Simulation summary

Sr3Ga2ZrO8 (#164) / r2SCAN / ∂E_g/∂p: 45.4 meV/GPa / computed volumetric deformation potential of the energy gap: -4.95 eV / computed slope of the minimum direct gap vs. ln(V/V_0): -4.52 eV / hydrostatic bulk modulus: 109 GPa
Rb3Y3NpSe8 (#166) / r2SCAN+rVV10 / effective mass of conduction electrons within the a–b plane: 2.8 m0
K3V5S10 (#1) / r2SCAN shifted to the HSE06 gap / computed E_onset − E_g: 0.00 eV / E_onset (direct absorption, α = 10/μm): 0.94 eV / direct optical absorption coefficient α at λ = 589 nm: 26 per μm / ideal PCE at 0.5 μm absorber thickness (direct transitions only): 26.4 %
Hf3Co8Pd (#160) / r2SCAN / Pd-site V_zz: 0.29 ×10²¹ V/m² / palladium electric field gradient (EFG) asymmetry parameter: 0.00 / absolute value of the nuclear quadrupole coupling constant of palladium: 4.61 MHz / highest Pd NQR frequency: 1.38 MHz